DFT results

r²SCAN+rVV10 with HSE06 band edges predicts that orthorhombic InBr (010)/cubic BaSnO3 (100) has a valence band offset ΔEv (positive if lower in BaSnO3) of 2.18 eV and a conduction band offset ΔEc (positive if lower in BaSnO3) of 0.902 eV. r²SCAN+rVV10 with HSE06 band edges predicts that P-3m1 BaMg2As2(0001) on P-3m1 La2O2S(0001), fit 3 has a valence band offset ΔEv (positive if lower in La2O2S) of 1.95 eV and a conduction band offset ΔEc (positive if lower in La2O2S) of -0.563 eV. r²SCAN+rVV10 with HSE06 band edges gives hexagonal CdS (11-20)/cubic CsHgF3 (110), coincidence cell 2 a valence band offset ΔEv (positive if lower in CsHgF3) of 0.890 eV and a conduction band offset ΔEc (positive if lower in CsHgF3) of 0.751 eV. r²SCAN+rVV10 with HSE06 band edges predicts that cubic PbTe (111)/β-PbF2 (111), coincidence cell 3 has a valence band offset ΔEv (positive if lower in PbF2) of 3.29 eV and a conduction band offset ΔEc (positive if lower in PbF2) of -1.75 eV. r²SCAN+rVV10 with HSE06 band edges gives monoclinic ZrSe3 (001)/HfO2 (010) (Pbca) a valence band offset ΔEv (positive if lower in HfO2) of 2.28 eV and a conduction band offset ΔEc (positive if lower in HfO2) of -2.78 eV. r²SCAN+rVV10 with HSE06 band edges gives rhombohedral TlBiS2 (10-14)/cubic Si (100) a valence band offset ΔEv (positive if lower in Si) of -0.0377 eV and a conduction band offset ΔEc (positive if lower in Si) of -0.757 eV. r²SCAN+rVV10 with HSE06 band edges gives rhombohedral GaF3 (10-14)/trigonal SiO2 (01-11), coincidence cell 2 a valence band offset ΔEv (positive if lower in SiO2) of -2.81 eV and a conduction band offset ΔEc (positive if lower in SiO2) of -2.91 eV. r²SCAN+rVV10 with HSE06 band edges predicts that P4/nmm LaCuOSe(102) on P63/mmc WS2(0001) has a valence band offset ΔEv (positive if lower in WS2) of 0.671 eV and a conduction band offset ΔEc (positive if lower in WS2) of 1.79 eV. r²SCAN+rVV10 with HSE06 band edges gives tetragonal Ba4Sb2O (101)/rhombohedral ZnPtF6 (01-12) a valence band offset ΔEv (positive if lower in ZnPtF6) of 2.95 eV and a conduction band offset ΔEc (positive if lower in ZnPtF6) of -0.366 eV. r²SCAN+rVV10 with HSE06 band edges gives Fm-3m CaF2(111) on P4mm BaTiO3(100) a valence band offset ΔEv (positive if lower in BaTiO3) of -2.77 eV and a conduction band offset ΔEc (positive if lower in BaTiO3) of 3.44 eV. r²SCAN+rVV10 with HSE06 band edges predicts that cubic ZnAl2O4 (111)/orthorhombic ScAlN2 (100) [wurtzite (11-20)] has a valence band offset ΔEv (positive if lower in ScAlN2) of -2.44 eV and a conduction band offset ΔEc (positive if lower in ScAlN2) of -0.613 eV. r²SCAN+rVV10 with HSE06 band edges gives 4H SiC (11-20)/monoclinic AlGa3N4 (010) [wurtzite (11-20)] a valence band offset ΔEv (positive if lower in AlGa3N4) of 1.13 eV and a conduction band offset ΔEc (positive if lower in AlGa3N4) of 0.541 eV. r²SCAN+rVV10 with HSE06 band edges gives Imma Zn2SnO4(010) [spinel (110)] on Pm-3m CsBr(110) a valence band offset ΔEv (positive if lower in CsBr) of 0.827 eV and a conduction band offset ΔEc (positive if lower in CsBr) of -1.92 eV. r²SCAN+rVV10 with HSE06 band edges gives monoclinic SrAl4O7 (100)/TiO2 (101) (P4_2/mnm) a valence band offset ΔEv (positive if lower in TiO2) of -0.595 eV and a conduction band offset ΔEc (positive if lower in TiO2) of 1.62 eV. r²SCAN+rVV10 with HSE06 band edges gives tetragonal Ba4As2O (001)/rhombohedral NaNO3 (10-14) a valence band offset ΔEv (positive if lower in NaNO3) of 4.09 eV and a conduction band offset ΔEc (positive if lower in NaNO3) of 0.0948 eV. r²SCAN+rVV10 with HSE06 band edges predicts that monoclinic Zn3Mo2O9 (10-2)/monoclinic BiVO4 (010) has a valence band offset ΔEv (positive if lower in BiVO4) of 0.265 eV and a conduction band offset ΔEc (positive if lower in BiVO4) of 1.53 eV.